First-principles data

Within optB88-vdW//rev-vdW-DF2, *CH3CH2C(O)CHCHCHCH → *CH3CH2C(O)CHCHCHC + *H over Ru(0001) (remark: not checked against measurements) is found to have a reaction energy (each species adsorbed separately) of -0.27 eV.

Within PBEsol ΔSCF on HSE06 geometries, a Si atom (bonded to 3 O at 1.60 to 1.62 Å and 1 Cl at 2.03 Å; bonded to the added Cl; 3.2 Å into the amorphous SiO2 from the interface) at a Si dangling bond (backed by three O) with added Cl (charge 0; 2.9 Å into the amorphous SiO2 from the interface) in a stack of Si(001) with an overlayer of SiO2 (remark: atoms' shifts narrowly missed their lab check; one small model of the interface; the frozen core made Si's shifts 12% too large in test molecules) is found to have a core-level Si 2p binding-energy shift (relative to the same atom without the defect) of 0.79 eV, an initial-state part of the Si 2p shift (relative to the same atom without the defect) of 0.95 eV and a final-state (screening) part of the Si 2p shift (relative to the same atom without the defect) of -0.16 eV.

CH4 adsorbed on Si(100)-(2×1), with one OH and one H on each dimer, and every OH on the same side of the row (coverage 0.85 per nm², intact) was studied in rev-vdW-DF2//r²SCAN+rVV10 (remark: not checked against measurements), where its adsorption energy (negative if bound) equals -0.12 eV.

O(C)–O(C) in 4H-SiC (4H polytype, charge -1, spin 1/2, on the hexagonal site of C and the hexagonal site of C, about C1 symmetry, nucleus: O with 3 Si at 1.67 to 1.92 Å, part of the defect, 1.86 Å from the atom with the most spin) was studied in DD-PBE0 on HSE06 geometries, where its isotropic ¹⁷O hyperfine coupling a equals -8.25 MHz, its axial ¹⁷O hyperfine coupling b (A∥ = a + 2b) equals -3.90 MHz, its quadrupole coupling eQVzz/h of ¹⁷O equals 3.79 MHz and its net spin on the atom (in its Voronoi cell) equals 0.028 electrons.

the gas-phase complex formed between TiCl4 and (CH3)2NNH2 before protolysis releases HCl and leaves Ti(CH3N(CH3)NH)Cl3 (singlet spin state) was studied in r²SCAN-D4//ωB97X-D3(BJ) (remark: not checked against measurements), where its enthalpy at 298 K relative to the separated reactants equals -70.4 kJ/mol.

Within r²SCAN with spin–orbit coupling + Boltzmann transport with a constant mean free path, La2B3Br (#187) (relaxed using the r2SCAN functional) (remark: not checked against measurements) is found to have a transverse orbital magnetoresistance Δρ/ρ (averaged over three axes, with field times mean free path at 100 T nm) of 4.5 %, a transverse orbital magnetoresistance Δρ/ρ (averaged over three axes, with field times mean free path at 1000 T nm) of 100 %, a longitudinal orbital magnetoresistance Δρ/ρ (averaged over three axes, with field times mean free path at 100 T nm) of 2.0 % and a longitudinal orbital magnetoresistance Δρ/ρ (averaged over three axes, with field times mean free path at 1000 T nm) of 30 %.

Within r²SCAN-D4//ωB97X-D3(BJ), the ZrF(OH) + F⁺ + 2e⁻ channel in the electron ionization of gas-phase ZrF2(OH) (remark: not checked against measurements; a ground state's spin is unsure) is found to have a thermochemical threshold energy at 0 K of 24.45 eV.

gaseous [(TaCl5)2]⁻ (doublet, anion of: tantalum pentachloride dimer) was studied in ωB97X-D3(BJ), where its lowest Hirshfeld spin population on one Cl atom equals 0.00 and its highest Hirshfeld spin population on one Cl atom equals 0.08.